First-principles data

compound	symmetry	case	measured	theory	remark	result
Y₄IrTe₃	#65	neutral Y-on-Te antisite (site 1 of 2), 32-atom cell	-	DFT-r2SCAN	-	average outward displacement of the defect's nearest neighbors 0.266 Å; largest displacement of a host atom 0.314 Å
Rh₂Pt₉Au	#123	neutral interstitial N atom, 24-atom cell	-	DFT-r2SCAN	-	near-Fermi-level density of states (DOS, window half-width ≈ 0.4 eV) 1.239 states/eV per atom
SiO₂	#148	Ga-for-Si substitution, 16.7% Ga	-	DFT-PBEsol	-	cell spin magnetic moment 1 Bohr magnetons; maximum site-projected spin moment 0.174 Bohr magnetons
K2TlPO4	Imm2	-	-	DFT-r2SCAN	-	volume per atom 17.2 A^3/atom
LaLuCr2CSi2	Cmcm	-	-	PET-OMat-S (machine-learned potential)	-	compression modulus 73 GPa
CsMnO6At	P312	neutral O interstitial, 27-atom cell, from the pure elements	-	DFT-r2SCAN	-	E_f 3.00 eV
NaBiF6	R-3	Ba substituting for Na, 1 in 4	-	SCAN+rVV10	doubtful: the moment doesn't fit the electron count, so bands are partly filled on this k-mesh	cell spin magnetic moment 0.530 Bohr magnetons; maximum site-projected spin moment 0.044 Bohr magnetons
SrPd₂GaSi	#129	Sb-for-Si substitution, 1 in 8	-	DFT-r2SCAN	-	lattice parameter a 4.361 Å; unit-cell parameter c 10.23 Å; mean distance between the dopant and its 5 nearest neighbours 2.732 Å; relative change in volume per atom 1.712 %
Hf₃ZrNi₆	#8	-	-	DFT (LDA)	doubtful: it includes the strain energy of another functional's geometry	ΔE_mix vs. Cmce Zr₂Ni₃ and Cmce Hf₂Ni₃ 0.298 meV per atom
Ba2Pd6AuB	R-3m	neutral Pd-on-Au antisite, 40-atom cell	-	DFT-HSE06	-	near-Fermi-level density of states (DOS, window half-width ≈ 0.4 eV) 0.193 states/eV per atom
NiAs-type AlAs	-	-	-	HSE03	-	near-Fermi-level density of states (DOS, window half-width ≈ 0.4 eV) 0.164 states/eV per atom
CaPtGa₆	#123	-	-	DFT-r2SCAN	-	lattice parameter a 4.282 Å; unit-cell parameter c 8.211 Å
MoPt2-type WPt₂	-	(010) facet, 5.9 Å film	-	DFT-HSE06	-	near-Fermi-level density of states (DOS, window half-width ≈ 0.2 eV) 0.821 states/eV per atom
CaRh2GeP	I4mm	(100) surface, 6.0 Å film	-	rVV10	doubtful	near-Fermi-level density of states (DOS, window half-width ≈ 0.2 eV) 0.502 states/eV per atom
cubic ZnS	-	Te-for-S substitution, 1 in 16	undoped ZnS (β, F-43m): band gap = 3.6 eV (0 K)	sX-LDA	-	calculated largest eigenvalue gap in the neighborhood of the Fermi level 2.749 eV; calculated electronic gap between occupied and empty levels 2.749 eV
Ru₉Ir₅	#156	-	-	DFT-PBEsol	-	stiffness matrix element C33 712.5 GPa; stiffness matrix element C44 151.7 GPa; Voigt-Reuss-Hill Poisson ratio ν_VRH 0.275
Au3Cu	Pm-3m	Y substituting for Au, 1 in 24	-	DFT-r2SCAN	-	near-Fermi-level density of states (DOS, window half-width ≈ 0.4 eV) 0.308 states/eV per atom
ScAuAg	-	(100)-oriented film, about 9 Å thick	-	DFT-HSE06	-	calculated bandgap energy 0.00 eV
Ag₃ZnAl₆	#164	(10-10) facet, 10.2 Å film	-	DFT-HSE06	-	work function 4.20 eV
Ga6Sn	P4/nbm	(101) surface, 11.8 Å film	-	mBEEF	doubtful: it includes the strain energy of another functional's geometry	γ_surf 0.45 J/m2
Hg₃Zn₂Te₅	#44	(010) facet, 11.2 Å film	-	DFT-HSE06	-	ionisation energy 5.43 eV
LaAgCu	-	(110) film, about 8 Å thick (on the ordered crystal's own axes), with Sc for the outermost La	-	DFT-PBEsol	-	work function 3.12 eV
Na₃CuHg₂Ge₂S₈	#5	-	-	DFT-HSE06	-	ΔE_mix vs. I-42m Na₂HgGeS₄ and I-42m Cu₂HgGeS₄ 23.34 meV per atom
GaS	#166	Cr-for-S substitution, 7.14% Cr	-	rVV10	-	lattice parameter a 3.661 Å; unit-cell parameter c 22.57 Å; mean distance between the dopant and its 3 nearest neighbours 2.703 Å; relative change in volume per atom -2.823 %
BaSr₄O₅	#12	(010) facet, 7.3 Å film	-	DFT-HSE06	-	calculated bandgap energy 2.77 eV
AgCuPS₄	#82	As-for-P substitution, 1 in 5	-	r²SCAN+D3(BJ)-ATM	-	energy of substitution 1.08 eV
NiCuSb₂	#164	(10-10) facet, 3.5 Å film	-	DFT-PBEsol	doubtful	work function 4.81 eV
Y₄P₄Te₃Se	#8	-	-	PET-MAD-S 1.6 (machine-learned potential)	-	modulus of rigidity (Hill average) 34.78 GPa; Young's modulus (Voigt–Reuss–Hill average) 87.09 GPa; Γ-point frequency of the computational cell's topmost phonon branch 347.7 cm-1; ΔE_mix vs. P21/m YPSe and P21/m YPTe 14.71 meV per atom; Voigt-Reuss-Hill Poisson ratio ν_VRH 0.252; longitudinal wave velocity of the polycrystalline aggregate 4.388 km/s
AuAgBiSe3	P21/m	-	-	PET-OMAD-S (machine-learned potential)	-	lowest zone-centre optic mode frequency (negative when imaginary) 18.59 cm-1
Ti₅NbCo₄	#123	(110) facet, 4.2 Å film	-	optB88-vdW	-	total magnetic moment per atom 0.00 μB/atom
perovskite KFeF₃	-	O-for-F substitution, 4.17% O	-	HISS	-	near-Fermi-level density of states (DOS, window half-width ≈ 0.4 eV) 0.101 states/eV per atom; spin polarization near EF -99.92 %; cell spin magnetic moment 33 Bohr magnetons; maximum site-projected spin moment 3.813 Bohr magnetons
NbMnRuIr	#216	(110) facet, 4.4 Å film	-	TM	doubtful: it includes the strain energy of another functional's geometry	γ_surf 2.67 J/m2